First-principles data

r2SCAN+rVV10 run on 4H-SiC(0001) with a monolayer of H (one on each outermost Si atom), etch step (*C)3Si• + CH3F(g) → (*C)3SiF + CH3(g) (the dangling bond taking F from CH3F), cell area 0.98 nm² (remark: on the hexagonally stacked one of this polytype's two terraces; charges from the smooth valence density) finished: transition-state Bader charge q of the reacting silicon atom = 2.43 e, transition-state Bader charge q of the reacting carbon atom = 0.26 e, transition-state Bader charge q of the reacting fluorine atom = -0.68 e
r2SCAN+rVV10 run on OH-terminated SiO2(101) (α-cristobalite, single silanols, 4.9 OH nm⁻²), etch step (*CH2)2(*O)SiF + HF(g) + H2O(g) → (*CH2)2SiF2 + *OH + H2O(g) (HF breaking the Si-O back bond, with H2O as the proton's relay; CH2 in place of two of the site's O neighbours), cell area 1.63 nm² (remark: the saddle covers only a later part of the step; charges from the smooth valence density) finished: transition-state Bader charge q of the reacting silicon atom = 3.06 e, transition-state Bader charge q of the reacting fluorine atom = -0.86 e